{"formula": "TaNbI6Br2", "sg": "C2", "case": "+1.5% uniaxial strain along [010]", "xc": "HSE06+D3", "lattice parameter along the a axis [Å]": 13.38, "lattice constant b [Å]": 7.635, "c lattice constant [Å]": 9.442, "mass density [g cm⁻³]": 5.445, "mean NN distance [Å]": 2.674, "minimum first-shell coordination distance d_min of I [Å]": 2.676}